DFT results

r2SCAN run on HfZrTi2Mn8 in Cm finished: crystallographic density Dx = 7.24 g/cm3, cohesive energy per atom = 4.07 eV atom⁻¹, density of states at the Fermi level = 0.613 per eV per atom
r2SCAN+U run on GaCoSr2O5 in P1, No. 1 finished: crystallographic density Dx = 5.34 g/cm3, decomposition energy ΔEd (compound minus competing phases) = 18 meV/atom
r2SCAN run on Ba2RuO6 in Cm finished: crystallographic density Dx = 5.76 g/cm3, decomposition energy ΔEd (compound minus competing phases) = 4 meV/atom, cohesive energy per atom = 4.98 eV atom⁻¹, density of states at the Fermi level = 0.34 per eV per atom
r2SCAN+rVV10 run on Hf2PNSe in P2_1/m, No. 11 finished: crystallographic density Dx = 8.72 g/cm3, decomposition energy ΔEd (compound minus competing phases) = 117 meV/atom, cohesive energy per atom = 6.42 eV atom⁻¹, density of states at the Fermi level = 0.10 per eV per atom